Calculated properties

We ran DFT (r2SCAN) on CdZnSSe (space group R3m, no. 160) (+1% biaxial strain in the (0001) plane) and found that its strain energy is 1.502 meV per atom and its mean in-plane stress σ∥ (positive = tensile) is 0.993 GPa.
When Pt6GeSi2 (space group P-62m, no. 189) (-3% uniaxial strain along [11-20]) is calculated with DFT (PBEsol), the avg. transverse strain εT is 1.486 %.
We ran DFT (PBE) on BC2P (space group Pmm2, no. 25) and found that its calculated energy band gap is 0.2 eV.
We ran DFT (PBEsol) on IrNiGeSi (space group Pmc21, no. 26) and found that its N(E) within ~0.2 eV of EF is 0.320 states/eV per atom.
We ran DFT (r2SCAN) on La2LuAlO6 (space group C2/m) (+1.6% uniaxial strain along [001]) and found that its average volume per atom is 13 A^3/atom.
We ran DFT (r2SCAN) on NbV4Si3 (space group I4/mcm, no. 140) (+2.4% biaxial strain in the (001) plane) and found that its strain component in the direction normal to (001) is -1.455 %.
When CuGaSSe (space group I212121, no. 24) is calculated with DFT (PBE), the formation energy is -0.5 eV per atom.
When Bi2O2Se (space group I4/mmm, no. 139) (-2.4% uniaxial strain along [001], other dimensions held) is calculated with PBEsol+D3(BJ) (remark: without LO-TO splitting), the highest Γ-point phonon frequency is 471 cm^-1.